Computed values

According to r²SCAN+rVV10, the etch step (*O)2TiF2 + HCl(g) → (*O)TiClF2 + *OH (HCl breaking the Ti-O back bond; once the site has reacted with 1 HF; Ti in place of the reacting Si atom; the site also has a dative bond to *OH) on SiO2(101) surface in the α-cristobalite phase with a silanol number of 4.9 OH/nm² (single silanols) (in-plane cell area of 1.63 nm²) has a vibrational zero-point correction to ΔE‡ with respect to the pre-reaction adsorption complex of 0.08 eV, a ΔE_ZPE of the transition state vs. separated reactants of 0.13 eV, a zero-point energy correction to the adsorption energy prior to reaction of 0.05 eV and a zero-point energy correction to the reaction energy relative to the separated reactants of 0.14 eV.
At the r²SCAN+rVV10 level, an inhibitor layer of pyridine (bound by pyridine → C5H4N* + ½ H2) on TiN(100) (clean surface) (1.78 nm² slab cell, inhibitor loading 0.6 molecules/nm²) (remark: its electronic state is in doubt) shows a fraction of the surface shadowed by the molecules' van der Waals spheres of 0.12, a diameter of the largest opening between the molecules of 12.1 angstrom and a mean thickness of the molecular layer, from the surface to each molecule's top atom of 5.5 angstrom.
According to transition-state theory on optB88-vdW//r²SCAN+rVV10, the reaction Ru(tmm)(CO)3 → Ru(tmm)(CO)2* + CO* (Ru(tmm)(CO)3 = tricarbonyl(trimethylenemethane)ruthenium) at a full inhibitor layer of (dimethylamino)trimethylsilane (bound by SiMe3(NMe2) → SiC5H14N* + ½ H2; 2.0 per nm²), less one molecule per cell, on bare Mo(110) (1.54 nm² cell, gas at 10 Pa) (remark: not checked against measurements; from a constrained structure, not a true saddle; the product can fall back, so it assumes a further step that takes 1 s; with estimated vibrations) has a lg(r_net / s⁻¹) per site, competing pathways excluded, T = 150 °C of -5.1, a lg(r_net / s⁻¹) per site, competing pathways excluded, T = 250 °C of -4.1 and a lg(r_net / s⁻¹) per site, competing pathways excluded, T = 350 °C of -3.3.
According to r²SCAN + Boltzmann transport with a constant mean free path, HfB12 (Fm-3m) (structure optimized with r2SCAN) (remark: this method missed its lab check) has an apparent carrier concentration from the magnitude of the mean Hall coefficient at 295 K of 2.74 ×10²² cm⁻³ and a Hall mobility at 295 K normalized to a 1 nm mean free path of 1.75 cm²/Vs.
According to ωB97M-V//r²SCAN+rVV10, H2Se adsorbed on Si(111), with one H on each top Si atom (coverage 0.87 per nm², intact) (remark: not checked against measurements) has an energy of adsorption, negative when adsorption is favorable of -0.15 eV.
At the PBEsol ΔSCF on r²SCAN+rVV10 geometries level, a Ti atom (bonded to 4 O) of gaseous tetrakis(tert-butoxo)titanium (Ti(OtBu)4) (isolated molecular species) (remark: less sure for a transition metal in a compound) shows a titanium 2p3/2 core-electron binding energy shift (ΔCEBE) from Ti bonded to 4 Cl in gaseous TiCl4 of -2.71 eV.
According to r²SCAN+rVV10, W(CO)6 adsorption on hydroxylated hexagonal La2O3(0001), OH coverage 10.0 nm⁻² (molecularly adsorbed at 0.83 per nm²) (remark: one of several forms of this termination; the surface is metastable, as it has a lower form; a bond of the surface opens) has a minimum O-La distance between adsorbate O and surface La of 2.53 angstrom, a minimum C-O distance between adsorbate C and surface O of 1.31 angstrom, a d_min(H···O) for O-H···O hydrogen bonds donated by the surface of 2.14 angstrom, a largest change in tungsten-carbon bond length on adsorption of 0.174 angstrom and a largest change in carbon-oxygen bond length on adsorption of 0.139 angstrom.
At the ωB97M-V//ωB97X-D3(BJ) level, gaseous SiMe2(CF3) (name: dimethyl(trifluoromethyl)silicon) shows a Si 3p AO contribution to the ionized MO (vertical ionization) of 65 %, a Si 3s AO contribution to the ionized MO (vertical ionization) of 12 %, a C 2p AO contribution to the ionized MO (vertical ionization) of 8 %, a H 1s AO contribution to the ionized MO (vertical ionization) of 8 % and an RMS radius of the orbital vacated by vertical ionization of 1.7 angstrom.
At the rev-vdW-DF2 level, solid Ni(C4H10O2PS2)2 (C4H10O2PS2 has SMILES CCOP(=S)([S-])OCC) (molecular crystal, space group P21/c, 2 formula units per primitive cell) (remark: this method missed its lab check on differences between like compounds; melting and decomposition are ignored; this method overstates metal-organics' vapor pressures, on average over tenfold; a very soft mode may overstate the entropy and pressure; this functional's sublimation energies depend on the pseudopotentials) shows a log10 of the vapor pressure in Pa at 25 °C of -7.2, a log10 of the vapor pressure in Pa at 125 °C of -0.3, a log10 of the vapor pressure in Pa at 175 °C of 1.9, a log10 of the vapor pressure in Pa at 225 °C of 3.8 and a sublimation point at 1 Torr of 453 K.
According to B2GP-PLYP-D3(BJ)//ωB97X-D3(BJ), the gas-phase dissociative ionization e⁻ + CoCl2(SMe2) → CoCl(SMe2) + Cl⁺ + 2 e⁻ (remark: not checked against measurements) has a 0 K thermochemical threshold energy of 16.16 eV.
According to PBEsol ΔSCF on r²SCAN+rVV10 geometries, an F atom (bonded to Si; F-Si 1.63 Å; one of 2 alike) of intact adsorbed SiF4 on InGaZnO4 (amorphous, 6.9 surface OH per nm²) (coverage 0.86 × 10¹⁴ cm⁻²) (remark: not checked against measurements; one small patch, and a learned potential made the glass; the surface is metastable, as it has a lower form; a bond of the surface opens) has a F 1s core-electron binding energy shift (ΔCEBE) relative to F bound to Si in an isolated SiF4 molecule of -4.04 eV.
According to scalar-relativistic r²SCAN, the isolated neutral Mg–Al diatomic system (lowest-lying state found, taken as positive with the positive pole at Al) has a dipole moment function μ(R) at R = 0.8 Å of -0.55 D, a dipole moment function μ(R) at R = 0.9 Å of -0.61 D, a dipole moment function μ(R) at R = 1 Å of -0.67 D, a dipole moment function μ(R) at R = 1.1 Å of -0.74 D, a dipole moment function μ(R) at R = 1.2 Å of -0.81 D and a dipole moment function μ(R) at R = 1.3 Å of -0.89 D.
According to rev-vdW-DF2, the elementary step MoCl4* + * → MoCl3* + Cl* on tetragonal MoSi2(112) with Si termination (remark: this method missed its lab check; the barrier may be too low, as DFT didn't follow the whole path; it probably has a faster way to split) has an ETS − EIS, with the adsorbed reactant as initial state of 0.05 eV and an apparent activation barrier, referenced to the gas-phase reactant of -2.65 eV.
According to r²SCAN-D4//ωB97X-D3(BJ), the gas-phase dissociative electron attachment e⁻ + ReF4 → ReF3 + F⁻ (remark: not checked against measurements) has a 0 K thermochemical threshold energy of 1.59 eV.
At the ωB97M-V//ωB97X-D3(BJ) level, the gas-phase dissociation allyl⁺ → C2H3⁺ + CH2 (parent molecule: allyl radical) (remark: not checked against measurements) shows a ΔE_diss(0 K) of 5.78 eV.
At the DFT (r2SCAN) level, Ge-doped β-Ga2O3 (C2/m, 1.67% of Ga sites substituted, 6.3×10²⁰ cm⁻³) (periodic array of neutral dopants, site beside 4 O, at the undoped r2SCAN lattice, site symmetry m) (remark: the same calculation in HSE06 missed its lab check; another form is close in energy, and other methods may prefer it) shows a spin-orbit correction to the optical effective mass m*_opt in a rigid-band model of the pristine host at equal electron density of 0.0 %.